Computed values

| crystal | space group | system | method | remark | result |
|---|---|---|---|---|---|
| TaSi$_3$C$_4$ | Pm | at 3 GPa | rev-vdW-DF2 | - | density of states N(E) averaged over approximately E$_F$ ± 0.2 eV 0.292 states/eV per atom |
| tantalum titanium silicide (TaTi$_3$Si$_4$) | Pmmm | - | PBEsol | - | density of states N(E) averaged over approximately E$_F$ ± 0.2 eV 0.599 states/eV per atom |
| titanium zinc lead carbide (Ti$_4$ZnPbC$_2$) | P$\bar{6}$m2 | uniaxial ε_[11$\bar{2}$0] = -3%, ε$_⊥$ = 0 | PBE | doubtful: the average over energy may be far from the value at the Fermi level itself, and can even change the other way | density of states N(E) averaged over approximately E$_F$ ± 0.2 eV 0.469 states/eV per atom |
| AgAlTe$_2$ (silver aluminum telluride) | P3m1 | - | WC | - | density of states N(E) averaged over approximately E$_F$ ± 0.2 eV 0.182 states/eV per atom; average Fermi velocity 2.889 10⁵ m/s |
| rock-salt gallium phosphide | - | - | PBE | - | density of states N(E) averaged over approximately E$_F$ ± 0.2 eV 0.550 states/eV per atom; average Fermi velocity 7.972 10⁵ m/s; E − E$_{ZB}$ 406.8 meV/atom |
| NiAs-type iron selenide | - | (0001) in-plane biaxial strain of +0.75% | revTPSS | - | density of states N(E) averaged over approximately E$_F$ ± 0.2 eV 0.971 states/eV per atom; average Fermi velocity 3.258 10⁵ m/s; spin polarisation near the Fermi level -41.75 %; maximum atom-resolved spin moment 2.478 μB |
| Ca-Cd compound CaCd$_2$ | Imma | keeping the CaZn$_2$ lattice | LDA | - | density of states N(E) averaged over approximately E$_F$ ± 0.2 eV 0.468 states/eV per atom |
| strontium niobium titanium oxide (Sr$_2$NbTiO$_6$) | P4/mmm | - | PBE+U | - | density of states N(E) averaged over approximately E$_F$ ± 0.2 eV 0.181 states/eV per atom |